ordered Mg0.25Zn0.75O (110) surface (space group P-43m, #215)
functional: r2SCAN
γ_surf: 1.25 J/m2

NaMoSe2 (space group P-1, #2)
functional: HSE06+D3
computed minimum direct band gap: 1.29 eV
computed fundamental gap including spin–orbit effects: 1.27 eV
D_calc: 6.20 g/cm³
energy relative to competing phases: 57 meV atom⁻¹